{"compound": "Ta4CN3", "space_group": "Pm-3m, no. 221", "method": "r2SCAN", "compression modulus [GPa]": 351}
{"compound": "ZrPd7 intermetallic", "space_group": "I4/mmm, no. 139", "method": "r2SCAN", "bare conduction-electron plasma energy Ep [eV]": 4.31, "minimum unscreened plasma energy over polarizations [eV]": 3.66, "first (lowest) plasmon energy [eV]": 8.62, "plasmonic FOM (−Re ε/Im ε) at 633 nm": 0.13, "solar-weighted absorptance of an optically thick sample [%]": 37, "luminous transmittance of a 10 nm thick film [%]": 16}
{"compound": "Ta2VPt intermetallic", "space_group": "P4_2/mmc, no. 131", "method": "r2SCAN", "real part of the dielectric function at 633 nm": -1.8, "imaginary part of the dielectric function at 633 nm": 34}
{"compound": "yttrium rhodium bromide (Y6RhBr10)", "space_group": "P-1, no. 2", "method": "r2SCAN+rVV10", "mean atoms-in-molecules (AIM) charge on Y [e]": 1.79, "mean atoms-in-molecules (AIM) charge on Rh [e]": -3.07, "mean atoms-in-molecules (AIM) charge on Br [e]": -0.77}